RPBE on rescaled r2SCAN geometries run on Ru (P63/mmc), Ti-N pair (Ti on Ru's site and interstitial N), 96-site supercell, 1.98 Å apart, sharing 4 host neighbours, N beside 5 Ru (remark: not checked against measurements) finished: Eb (positive if bound) = 0.851 eV